Relaxed structures from a DFT study of the gas-phase abstraction Pt(CH3)2(CO)2 + O → Pt(CH2)(CH3)(CO)2 + OH

They can include metastable forms and fragments. Learned potentials proposed many of the starting structures.

The products' complex (4 C, 6 H, 3 O and 1 Pt atoms, triplet), relaxed in ωB97X-D3(BJ):
14
pbc="F F F"
Pt -0.395 0.321 0.254
C 1.35 -0.115 1.176
H 2.302 0.294 0.817
H 1.403 -0.674 2.118
H 0.169 -2.166 -0.171
C 0.796 0.681 -1.403
H 1.42 1.564 -1.19
H 1.455 -0.181 -1.571
H 0.229 0.867 -2.327
C -1.983 0.739 -0.864
O -2.848 0.938 -1.563
C -1.343 -0.067 1.976
O -1.811 -0.354 2.963
O -0.746 -1.848 -0.215

The reactants' complex (4 C, 6 H, 3 O and 1 Pt atoms, triplet), relaxed in ωB97X-D3(BJ):
14
pbc="F F F"
Pt -0.268 0.438 0.215
C 0.737 -0.017 -1.55
H 1.756 0.397 -1.489
H 0.245 0.393 -2.444
H 0.806 -1.107 -1.665
C 0.767 -1.197 0.969
H 0.768 -1.256 2.067
H 0.276 -2.1 0.575
H 1.811 -1.175 0.622
C -1.097 1.99 -0.737
O -1.543 2.828 -1.35
C -0.98 0.741 2.045
O -1.335 0.849 3.113
O -1.943 -0.786 -0.371
